Simulation summary

the study of a defect (r2SCAN, against HSE06's band edges) gives Ag on Ca's site in CaTa4O11 [P6322] a defect formation energy at mid-gap under the most favorable growth conditions of 0.37 eV.
the study of a defect (r2SCAN, against HSE06's band edges, with one trapped carrier's self-interaction removed) predicts that Si on P's site in W2O3(PO4)2 [P21/m] has a defect formation energy at mid-gap under the most favorable growth conditions of 1.61 eV.
the study of a defect (r2SCAN, against HSE06's band edges, with one trapped carrier's self-interaction removed) predicts that F on O's site in AlTaO4 [Pbcn] has a defect formation energy at mid-gap under the most favorable growth conditions of -0.81 eV.
the study of a defect (r2SCAN+rVV10, against HSE06's band edges) gives an interstitial C atom in SnGe₇Te₈ [R3m] a defect formation energy at mid-gap under the most favorable growth conditions of 2.66 eV and an energy to form the interstitial from its elemental reservoir at a mid-gap Fermi level of 2.66 eV.
the study of a defect (r2SCAN, against HSE06's band edges) predicts that an Au atom occupying a Sn lattice site in SnCa₇N₆ [Ibam] has a defect formation energy at mid-gap under the most favorable growth conditions of 2.69 eV.
the study of a defect (r2SCAN+rVV10, against HSE06's band edges) gives a Co atom occupying a W lattice site in 2H-tungsten disulfide [P6₃/mmc] a defect formation energy at mid-gap under the most favorable growth conditions of 2.69 eV.
the study of a defect (r2SCAN, against HSE06's band edges) gives interstitial H in BaAs2O6 [C2/c] a defect formation energy at mid-gap under the most favorable growth conditions of 0.32 eV.
the study of a defect (r2SCAN+rVV10, against HSE06's band edges) gives an interstitial H atom in orthorhombic lead(II) chloride a defect formation energy at mid-gap under the most favorable growth conditions of 1.45 eV.
the study of a defect (r2SCAN+rVV10, against HSE06's band edges) predicts that an interstitial Br atom in Cd₂Hg₂MgTe₅ [I4̄m2] has a defect formation energy at mid-gap under the most favorable growth conditions of 2.03 eV and an energy to form the interstitial from its elemental reservoir at a mid-gap Fermi level of 0.45 eV.
the study of a defect (r2SCAN+rVV10, against HSE06's band edges) predicts that an interstitial H atom in HgMg₂Te₃ [Cc] has a defect formation energy at mid-gap under the most favorable growth conditions of 1.64 eV.
the study of a defect (r2SCAN, against HSE06's band edges) gives an interstitial Be atom in AlIn₃O₆ [R3̄] a defect formation energy at mid-gap under the most favorable growth conditions of 0.42 eV and an energy to form the interstitial from its elemental reservoir at a mid-gap Fermi level of -2.60 eV.
the study of a defect (r2SCAN, against HSE06's band edges) predicts that a Fe atom occupying a Si lattice site in strontium metasilicate [Pm3̄m] has a defect formation energy at mid-gap under the most favorable growth conditions of -1.63 eV.
the study of a defect (r2SCAN, against HSE06's band edges) gives an interstitial F atom in monoclinic palladium diselenide a defect formation energy at mid-gap under the most favorable growth conditions of 1.39 eV and an energy to form the interstitial from its elemental reservoir at a mid-gap Fermi level of -0.82 eV.
the study of a defect (r2SCAN+rVV10, against HSE06's band edges) predicts that an interstitial H atom in SnIn₅Sb₃Te [P1] has a defect formation energy at mid-gap under the most favorable growth conditions of 1.25 eV.
the study of a defect (r2SCAN+rVV10, against HSE06's band edges) predicts that an interstitial I atom in AlGaSb₂ [P4̄m2] has a defect formation energy at mid-gap under the most favorable growth conditions of 3.54 eV.
the study of a defect (r2SCAN, against HSE06's band edges) predicts that an interstitial Al atom in Sn₂BeMgP₄ [I4̄] has a defect formation energy at mid-gap under the most favorable growth conditions of 3.46 eV and an energy to form the interstitial from its elemental reservoir at a mid-gap Fermi level of 2.19 eV.
the study of a defect (r2SCAN, against HSE06's band edges) gives an interstitial Zn atom in SnZrO₄ [Cmmm] a defect formation energy at mid-gap under the most favorable growth conditions of -0.11 eV and an energy to form the interstitial from its elemental reservoir at a mid-gap Fermi level of -0.58 eV.
the study of a defect (r2SCAN, against HSE06's band edges) predicts that a P atom occupying a S lattice site in CdMgS₂ [P4̄m2] has a defect formation energy at mid-gap under the most favorable growth conditions of 1.68 eV.
the study of a defect (r2SCAN+rVV10, against HSE06's band edges) predicts that a Hf atom occupying a Bi lattice site in BiSbS₃ [Pnma] has a defect formation energy at mid-gap under the most favorable growth conditions of 0.38 eV.
the study of a defect (r2SCAN, against HSE06's band edges, with one trapped carrier's self-interaction removed) gives an interstitial Cl atom in Sn₃GeO₈ [Immm] a defect formation energy at mid-gap under the most favorable growth conditions of 6.24 eV and an energy to form the interstitial from its elemental reservoir at a mid-gap Fermi level of 5.04 eV.
the study of a defect (r2SCAN, against HSE06's band edges, with one trapped carrier's self-interaction removed) predicts that Mg on Si's site in forsterite (Mg2SiO4) [Pnma] has a defect formation energy at mid-gap under the most favorable growth conditions of 2.38 eV.
the study of a defect (r2SCAN, against HSE06's band edges) predicts that an Al atom occupying a Si lattice site in ZnCu₂SiTe₂Se₂ [C2] has a defect formation energy at mid-gap under the most favorable growth conditions of 0.09 eV.
the study of a defect (r2SCAN, against HSE06's band edges, with one trapped carrier's self-interaction removed) gives a K atom occupying a Ba lattice site in Ba₅Si₈O₂₁ [C2/c] a defect formation energy at mid-gap under the most favorable growth conditions of -0.28 eV.
the study of a defect (r2SCAN, against HSE06's band edges, with one trapped carrier's self-interaction removed) predicts that Sb on Se's site in Zn8Se7S [F-43m] has a defect formation energy at mid-gap under the most favorable growth conditions of 1.16 eV and a mid-gap defect formation energy minimised over sites and allowed chemical potentials of 1.16 eV.
the study of a defect (r2SCAN, against HSE06's band edges) predicts that Co on Ge's site in Cu2CdGeTeS3 [Cm] has a defect formation energy at mid-gap under the most favorable growth conditions of 1.33 eV and a mid-gap defect formation energy minimised over sites and allowed chemical potentials of 1.33 eV.
the study of a defect (r2SCAN+rVV10, against HSE06's band edges) gives a B atom occupying a Ge lattice site in MgAg₂GeSe₄ [I4̄] a defect formation energy at mid-gap under the most favorable growth conditions of 0.68 eV.
the study of a defect (r2SCAN+rVV10, against HSE06's band edges) gives an interstitial Cu atom in Bi₄As₂Se₃ [P3̄m1] a defect formation energy at mid-gap under the most favorable growth conditions of 0.23 eV and an energy to form the interstitial from its elemental reservoir at a mid-gap Fermi level of 0.23 eV.
the study of a defect (r2SCAN+rVV10, against HSE06's band edges) gives a Na atom occupying a Sb lattice site in Sb₁₆Se₂₁S₃ [P1̄] a defect formation energy at mid-gap under the most favorable growth conditions of 0.21 eV.
the study of a defect (r2SCAN+rVV10, against HSE06's band edges) predicts that Sb on Se's site in WMo3Se8 [P-6m2] has a defect formation energy at mid-gap under the most favorable growth conditions of 0.70 eV.
the study of a defect (r2SCAN, against HSE06's band edges) gives an interstitial Co atom in ScY₂N₃ [P3̄m1] a defect formation energy at mid-gap under the most favorable growth conditions of 2.81 eV and an energy to form the interstitial from its elemental reservoir at a mid-gap Fermi level of 2.81 eV.
the study of a defect (r2SCAN, against HSE06's band edges) gives a Na atom occupying a Bi lattice site in BiYO₃ [R3c] a defect formation energy at mid-gap under the most favorable growth conditions of -0.65 eV.
the study of a defect (r2SCAN, against HSE06's band edges) gives interstitial H in ilmenite-type ZnTiO3 [R-3] a defect formation energy at mid-gap under the most favorable growth conditions of 0.44 eV.